Within r²SCAN, an added O atom (bonded to 2 Hf at 2.02 to 2.10 Å and 1 Ti at 2.07 Å; 2.1 Å into the monoclinic HfO2(010) from the electrode's outer plane) at interstitial O (2.1 Å into the monoclinic HfO2(010) from the electrode's outer plane) in a stack of metal-insulator-metal stack of monoclinic (010) HfO2 with (001) TiN electrodes (remark: one small model of the interface; the stack has a lower, rebuilt form; includes a wider rearrangement of the stack; atoms move off their sites) is found to have a q_Bader(O) in the ground state of -1.33 e and an electron gain Δn at the core-hole site (bands within ~1 eV of EF) of -0.01.